| formula | symmetry | theory | elastic shear modulus [GPa] | Young modulus [GPa] |
|---|---|---|---|---|
| CoFe₃Sc₂ | R3̄m | r²SCAN | 76 | 189 |
| CoPdScSn | P4/nmm | GGA-PBEsol | 54 | 145 |
| AgZnInSe3 | Cm | r²SCAN+rVV10 | 17 | 46 |
| B₄MnTi | Pbam | r²SCAN | 191 | 454 |